## SrAu4Sn6 in I-42m, no. 121
r²SCAN results
ρλ figure of merit along the worst transport axis: 61.4 ×10⁻¹⁶ Ω m²

## Ir6Ga5Al in Immm, no. 71
r²SCAN results
ρλ figure of merit along the worst transport axis: 19.9 ×10⁻¹⁶ Ω m²